Simulation summary

[RPBE//r2SCAN+rVV10] SiO₂(101) surface (α-cristobalite) bearing 4.9 OH/nm² as single silanols, reaction O-HfI3* + H → O-HfI2* + HI (ligand's removal by a hydrogen atom; following O-H* + HfI4 → O-HfI3* + HI; the grafted Hf is bonded to one O and one OH of the surface), 1.63 nm² simulation cell (remark: not checked against measurements): precursor-state adsorption energy before reaction (negative = bound) = 0.05 eV, E_rxn (separated products vs. separated reactants) = 0.09 eV, energy of reaction from isolated reactants to adsorbed products, before any product desorbs = -0.22 eV, E_des (product) = 0.31 eV
[optB88-vdW//rev-vdW-DF2] HCHO* → HCO* + H* on Mo(321) (remark: not checked against measurements): reaction energy relative to isolated adsorbed species, without coadsorbate interactions = -0.40 eV
[transition-state theory on HSE06-D3(BJ)//r2SCAN+rVV10] hydroxylated monoclinic ZrO₂ (1̄11) surface with a bridging OH density of 4.5 nm⁻², reaction Mo(CO)6 → Mo(CO)5* + CO, 10 Pa gas pressure, 1.33 nm² cell (remark: r2SCAN+rVV10 missed its lab check on sticking probabilities): Arrhenius Ea of the reaction from the adsorbed state at 250 °C = 1.06 eV, base-10 logarithm of the unimolecular rate constant from the adsorbed state in s⁻¹ at 250 °C = 2.4, log10(k_rev/s⁻¹) at 250 °C = 5.9, log10 of the fraction of impinging molecules that react at 250 °C = -7.7
[optB88-vdW//rev-vdW-DF2] Al(CH₃)₃Cl* → Al(CH₃)₃* + Cl* on Cu(111) (remark: the same calculation in rev-vdW-DF2 missed its lab check; only an estimate, as no saddle converged): forward barrier Ea,fwd, referenced to the adsorbed reactant = 0.17 eV
[HSE06] 4H-SiC (space group P6₃mc), vacant carbon site, 4H polytype, charge +1, spin 1/2, on the quasi-cubic site of C, about Cs symmetry, nucleus: C with 4 Si at 1.86 to 1.89 Å, 3.74 Å from the atom with the most spin, mean of 2 alike: A(¹³C) principal value (smallest in magnitude) = 11.0 MHz, A(¹³C) principal value (second largest in magnitude) = 11.0 MHz, largest-magnitude principal component of the carbon-13 HFC tensor = 18.4 MHz, core-polarization correction to the ¹³C Fermi-contact hyperfine coupling = -2.05 MHz
[CCSD(T)//PBE0-D3(BJ)] gas-phase reaction Mo(NMe2)4 + NH3 → Mo(NH2)(NMe2)3 + HNMe2 (remark: not checked against measurements; the barrier from the reactants' complex may be much higher): one-step activation enthalpy at 298 K relative to the separated reactants = 44.8 kJ/mol
[ωB97X-D3(BJ)] gaseous Co(CO)(NO)⁺, doublet, cation of: carbonyl(nitrosyl)cobalt: zero-point energy = 0.385 eV, harmonic wavenumber of the lowest-frequency vibration = 28 cm⁻¹, ω_max (harmonic) = 2320 cm⁻¹
[r2SCAN] monoclinic HfO₂, hydrogen in an interstitial position, charge -1, C1 symmetry, local vibrational mode: the highest of 3: proportion of the vibrational mode's kinetic energy localised on the hydrogen of the defect = 0.98
[r2SCAN+rVV10] tetragonal Hf₀.₅Zr₀.₅O₂:Ce (P42/nmc, Ce at 6.25% of cations), Hf₁₅Zr₁₅Ce₂O₆₄ SQS supercell, one configuration, matched to the polar phase's (001) plane at 0% biaxial strain, own lowest-energy orientation: effective CN of Ce = 7.5, mean bond length of cerium atoms = 2.293 Å, effective CN of Hf = 6.3, mean bond length of hafnium atoms = 2.134 Å, effective CN of Zr = 6.5, mean bond length of zirconium atoms = 2.150 Å
[transition-state theory on optB88-vdW//r2SCAN+rVV10] bare tungsten(110), reaction Hf(NMe2)4 → Hf(NMe2)3* + NMe2* (Hf(NMe2)4 = tetrakis(dimethylamido)hafnium) at a full inhibitor layer of butanethiol (bound by BuSH → C4H9* + S* + ½ H2; 2.7 per nm²), less one molecule per cell,, 10 Pa gas pressure, 1.48 nm² cell (remark: not checked against measurements; the product can fall back, so it assumes a further step that takes 1 s; with estimated vibrations): log10 of the net rate per site in s⁻¹ at 150 °C, ignoring competing reactions = 0.1, log10 of the net rate per site in s⁻¹ at 250 °C, ignoring competing reactions = -3.6, log10 of the net rate per site in s⁻¹ at 350 °C, ignoring competing reactions = -6.2
[r2SCAN] Ir (space group Fm3̄m), free-standing [100] nanowire (d = 0.43 nm), 4 atoms in one repeat length (remark: magnetic here, unlike the bulk, perhaps spuriously): mean change in bond length after relaxation, relative to the as-cut structure = -3.6 %, greatest width of the nanowire between atomic centres = 2.6 Å
[PBEsol] Zr-substituted perovskite SrTiO₃ (1 Zr on Ti sites per 4 formula units), (111)-oriented film under -2% biaxial strain, space group P1, pseudocubic axes with a ≤ b ≤ c (remark: not checked against measurements; for one orientation of the dopants; omits the quantum motion that keeps real SrTiO3 non-polar; includes local shifts around the defects): avg. Ti polar shift ∥ a = 0.026 Å, average b-axis polar displacement of titanium atoms = 0.006 Å, average polar shift of Ti in the c direction = 0.071 Å
[DD-PBE0 on HSE06 geometries] zircon-type ZrSiO₄, vacant silicon site, charge -3, spin 1/2, about Cs symmetry, nucleus: Si with 4 O at 1.62 to 1.63 Å, 3.74 Å from the atom with the most spin (remark: this charge is never the stable one; the isotropic part lacks core polarization): isotropic hyperfine constant a(²⁹Si) = -24.9 MHz, anisotropic ²⁹Si hyperfine constant b (A∥ = a + 2b) = -2.73 MHz
[LAK] Ru/a-HfO₂/Ru metal–insulator–metal (MIM) stack with (0001) electrode faces, interface index 1 (remark: one small model of the interface; the same calculation in HSE06 failed its lab check): SBH for electrons at the metal/oxide contact = 1.93 eV
[B2GP-PLYP-D3(BJ)//ωB97X-D3(BJ)] gaseous TiF2, name: titanium difluoride (remark: the singlet is spin-contaminated, so the true gap is probably about twice this): singlet–triplet splitting ΔEST (singlet minus triplet, no ZPE) = 0.39 eV
[RPBE on rescaled rev-vdW-DF2 geometries] Al/Ni-terminated NiAl(110) with one Al atom 4.2 Å below the surface replaced by Si (remark: the same calculation in rev-vdW-DF2 missed its lab check on pure metals): Si-for-Al substitution energy vs. solid silicon and aluminum = 0.39 eV